Task: estimate the r²SCAN result for an In-for-Si substitution in hafnon (hafnium orthosilicate) (remark: this charge state isn't settled).
Answer: nearest-neighbor In-O distance (charge state +3) 1.96 Å, off-center distance of the In dopant, charge state +3 1.65 Å, nearest-neighbor In-O distance (charge state +2) 1.92 Å, off-center distance of the In dopant, charge state +2 1.38 Å, nearest-neighbor In-O distance (charge state 0) 1.96 Å and off-center distance of the In dopant, charge state 0 0.29 Å

Q: What does HSE06 give for In on Sn's site in rutile SnO2 (space group P42/mnm)?
A: The nearest-neighbor In-O distance (charge state +1) is 2.02 Å, the off-center distance of the In dopant, charge state +1 is 0.34 Å, the nearest-neighbor In-O distance (charge state 0) is 2.08 Å, the off-center distance of the In dopant, charge state 0 is 0.13 Å, the nearest-neighbor In-O distance (charge state -1) is 2.13 Å and the off-center distance of the In dopant, charge state -1 is 0.00 Å.

Q: What does DD-RSH-CAM give for In on Y's site in rhombohedral YOF (space group R-3m) (remark: this charge state isn't settled)?
A: The nearest-neighbor In-O distance (charge state +3) is 2.10 Å, the off-center distance of the In dopant, charge state +3 is 0.50 Å, the nearest-neighbor In-O distance (charge state +2) is 2.07 Å, the off-center distance of the In dopant, charge state +2 is 0.41 Å, the nearest-neighbor In-O distance (charge state 0) is 2.09 Å and the off-center distance of the In dopant, charge state 0 is 0.13 Å.

Task: estimate the DD-RSH-CAM result for an In-for-Ta substitution in LiNbO3-type lithium tantalate.
Answer: nearest-neighbor In-O distance (charge state +4) 1.98 Å, off-center distance of the In dopant, charge state +4 0.53 Å, nearest-neighbor In-O distance (charge state +3) 2.00 Å, off-center distance of the In dopant, charge state +3 0.40 Å, nearest-neighbor In-O distance (charge state -1) 2.07 Å and off-center distance of the In dopant, charge state -1 0.13 Å

Task: estimate the HSE06 result for an In-for-Hf substitution in baddeleyite-type hafnium dioxide.
Answer: nearest-neighbor In-O distance (charge state +2) 2.06 Å, off-center distance of the In dopant, charge state +2 0.28 Å, nearest-neighbor In-O distance (charge state +1) 2.06 Å, off-center distance of the In dopant, charge state +1 0.14 Å, nearest-neighbor In-O distance (charge state -1) 2.09 Å and off-center distance of the In dopant, charge state -1 0.05 Å

Q: What does r²SCAN give for In on Ce's site in ceria (CeO2) (space group Fm-3m)?
A: The nearest-neighbor In-O distance (charge state +2) is 2.13 Å, the off-center distance of the In dopant, charge state +2 is 0.45 Å, the nearest-neighbor In-O distance (charge state +1) is 2.11 Å, the off-center distance of the In dopant, charge state +1 is 0.36 Å, the nearest-neighbor In-O distance (charge state -1) is 2.33 Å and the off-center distance of the In dopant, charge state -1 is 0.00 Å.

Q: What does DD-RSH-CAM give for In on Sn's site in α-SnO (space group P4/nmm)?
A: The nearest-neighbor In-O distance (charge state -1) is 2.35 Å and the off-center distance of the In dopant, charge state -1 is 0.14 Å.

Q: What does r²SCAN give for an In-for-Y substitution in cubic yttrium(III) oxide (space group Ia-3, #206) (Wyckoff 8a site, 6-fold coordinated by O, mean neighbour distance 2.28 Å)?
A: The nearest-neighbor In-O distance (charge state 0) is 2.23 Å, the off-center distance of the In dopant, charge state 0 is 0.00 Å, the nearest-neighbor In-O distance (charge state -2) is 2.60 Å and the off-center distance of the In dopant, charge state -2 is 0.31 Å.

Task: estimate the r²SCAN result for In on Ga's site in β-Ga2O3 (space group C2/m) (on the 4i site with 6 O neighbours at a mean 2.00 Å) (remark: this charge state isn't settled).
Answer: nearest-neighbor In-O distance (charge state +1) 2.07 Å and off-center distance of the In dopant, charge state +1 0.07 Å

Task: estimate the r²SCAN result for In on Pb's site in Pb2ZrTiO6 (space group R3m) (on the 3a site with 9 O neighbours at a mean 2.77 Å).
Answer: nearest-neighbor In-O distance (charge state +1) 2.25 Å and off-center distance of the In dopant, charge state +1 0.20 Å

Q: What does r²SCAN give for an In-for-Li substitution in ferroelectric LN?
A: The nearest-neighbor In-O distance (charge state +2) is 2.07 Å and the off-center distance of the In dopant, charge state +2 is 0.11 Å.

Q: What does r²SCAN give for an In-for-Dy substitution in cubic dysprosium(III) oxide (Wyckoff 8a site, 6-fold coordinated by O, mean neighbour distance 2.28 Å)?
A: The nearest-neighbor In-O distance (charge state 0) is 2.23 Å, the off-center distance of the In dopant, charge state 0 is 0.00 Å, the nearest-neighbor In-O distance (charge state -2) is 2.57 Å and the off-center distance of the In dopant, charge state -2 is 0.33 Å.

Task: estimate the r²SCAN result for In on Al's site in α-Al2O3 (space group R-3c) (remark: this charge state isn't settled).
Answer: nearest-neighbor In-O distance (charge state +1) 1.98 Å and off-center distance of the In dopant, charge state +1 0.20 Å

Q: What does r²SCAN give for an In-for-Hf substitution in HZO (space group Cmmm, #65)?
A: The nearest-neighbor In-O distance (charge state 0) is 2.13 Å, the off-center distance of the In dopant, charge state 0 is 0.08 Å, the nearest-neighbor In-O distance (charge state -1) is 2.13 Å and the off-center distance of the In dopant, charge state -1 is 0.00 Å.

Task: estimate the DD-RSH-CAM result for In on Sr's site in cubic SrTiO3 (space group Pm-3m).
Answer: nearest-neighbor In-O distance (charge state +1) 2.24 Å, off-center distance of the In dopant, charge state +1 0.49 Å, nearest-neighbor In-O distance (charge state -1) 2.80 Å and off-center distance of the In dopant, charge state -1 0.01 Å

Q: What does HSE06 give for an In-for-W substitution in tungstic oxide (space group P21/c, #14) (remark: this charge state isn't settled)?
A: The nearest-neighbor In-O distance (charge state +1) is 2.03 Å, the off-center distance of the In dopant, charge state +1 is 0.40 Å, the nearest-neighbor In-O distance (charge state 0) is 2.01 Å, the off-center distance of the In dopant, charge state 0 is 0.48 Å, the nearest-neighbor In-O distance (charge state -3) is 2.06 Å and the off-center distance of the In dopant, charge state -3 is 0.10 Å.

Task: estimate the r²SCAN result for an In-for-Ti substitution in rutile titania.
Answer: nearest-neighbor In-O distance (charge state 0) 2.08 Å, off-center distance of the In dopant, charge state 0 0.02 Å, nearest-neighbor In-O distance (charge state -1) 2.09 Å and off-center distance of the In dopant, charge state -1 0.01 Å

Q: What does DD-RSH-CAM give for an In-for-Ta substitution in B-tantalum(V) oxide?
A: The nearest-neighbor In-O distance (charge state 0) is 2.00 Å, the off-center distance of the In dopant, charge state 0 is 0.28 Å, the nearest-neighbor In-O distance (charge state -1) is 2.06 Å, the off-center distance of the In dopant, charge state -1 is 0.14 Å, the nearest-neighbor In-O distance (charge state -2) is 2.03 Å and the off-center distance of the In dopant, charge state -2 is 0.05 Å.